Within r2SCAN ΔSCF, an In atom (neighbours O at 2.13, 2.19, 2.20 and 2.23 Å; H at 1.76 Å; nearest metal In at 3.26 Å; 1.76 Å from the defect) at an O vacancy holding one H (charge -1; as H on metal; the missing O was bonded to 3 In; nearest metals In at 2.1 Å, In at 2.4 Å, In at 2.5 Å, In at 3.2 Å and In at 3.6 Å) in non-crystalline In<sub>2</sub>O<sub>3</sub> (remark: not checked against measurements; a learned potential made the glass; it may ionize in a larger cell; metals trap two of the electrons, and in HSE06 such forms are almost never as stable as charge +1; includes a lasting rearrangement of the glass; without the cell's charged background, about 0.2 eV higher per unit of positive charge) is found to have an In 3d XPS binding energy shift vs. the mean over In atoms in the defect-free film of 0.21 eV.